Computed values

Q: What does DD-RSH-CAM give for a bromine substitutional on tellurium in ZnTe?
A: The nearest-neighbor Br-Zn distance (charge state +1) is 2.68 angstrom, the Δr(Br) from the lattice site, q = +1 is 0.03 angstrom, the nearest-neighbor Br-Zn distance (charge state -1) is 2.50 angstrom and the Δr(Br) from the lattice site, q = -1 is 0.80 angstrom.